We ran transition-state theory on optB88-vdW//r²SCAN+rVV10 on tetrakis(ethylmethylamido)hafnium adsorbed on methylated amorphous SiO2 with 2.8 × 10¹⁴ Si-CH3/cm² and 1.4 × 10¹⁴ OH/cm² (SiOCH model) (lateral cell area: 1.45 nm²) (remark: not checked against measurements; one patch of a glass that a learned potential made; the slab may have a lower form) and found that its Arrhenius activation energy for molecular desorption (250 °C) is 1.30 eV, its common logarithm of k_des in s⁻¹ for the molecularly adsorbed species leaving intact at 150 °C is 4.8, its common logarithm of k_des in s⁻¹ for the molecularly adsorbed species leaving intact at 250 °C is 7.8, its common logarithm of k_des in s⁻¹ for the molecularly adsorbed species leaving intact at 350 °C is 9.8 and its common logarithm of k_des in s⁻¹ for the molecularly adsorbed species leaving intact at 450 °C is 11.3.
When H2 adsorbed on a full inhibitor layer of CF3COOH (bound by CF3COOH + NH2* → C2O2F3* + NH3; 3.4 per nm²) on a-Si3N4 with 4.3 NH2/nm² and 4.3 NH/nm² (lateral cell area: 1.16 nm²) is calculated with transition-state theory on HSE06-D3(BJ)//r²SCAN+rVV10 (remark: r2SCAN+rVV10 missed its lab check on layers' densities and losses; one patch of a glass that a learned potential made; the slab has a lower form), the Arrhenius activation energy for molecular desorption (250 °C) is 0.03 eV, the common logarithm of k_des in s⁻¹ for the molecularly adsorbed species leaving intact at 150 °C is 12.2, the common logarithm of k_des in s⁻¹ for the molecularly adsorbed species leaving intact at 250 °C is 12.3, the common logarithm of k_des in s⁻¹ for the molecularly adsorbed species leaving intact at 350 °C is 12.4 and the common logarithm of k_des in s⁻¹ for the molecularly adsorbed species leaving intact at 450 °C is 12.4.
When MoOCl4 adsorbed on a full inhibitor layer of butanethiol (bound by BuSH → C4H9* + S* + ½ H2; 2.7 per nm²), less one molecule per cell, on W (110), bare (lateral cell area: 1.48 nm²) is calculated with transition-state theory on optB88-vdW//r²SCAN+rVV10 (remark: not checked against measurements; with estimated vibrations), the Arrhenius activation energy for molecular desorption (400 °C) is 4.56 eV, the common logarithm of k_des in s⁻¹ for the molecularly adsorbed species leaving intact at 250 °C is -26.1, the common logarithm of k_des in s⁻¹ for the molecularly adsorbed species leaving intact at 400 °C is -16.2 and the common logarithm of k_des in s⁻¹ for the molecularly adsorbed species leaving intact at 550 °C is -10.0.
When bis(ethylcyclopentadienyl)ruthenium adsorbed on a full inhibitor layer of HCOOH (bound by HCOOH → CHO2* + ½ H2; 7.6 per nm²) on bare Ru(0001) (1.57 nm² cell) is calculated with transition-state theory on optB88-vdW//r²SCAN+rVV10 (remark: not checked against measurements; with estimated vibrations), the Arrhenius activation energy for molecular desorption (250 °C) is 0.93 eV, the common logarithm of k_des in s⁻¹ for the molecularly adsorbed species leaving intact at 150 °C is 7.1, the common logarithm of k_des in s⁻¹ for the molecularly adsorbed species leaving intact at 250 °C is 9.3 and the common logarithm of k_des in s⁻¹ for the molecularly adsorbed species leaving intact at 350 °C is 10.7.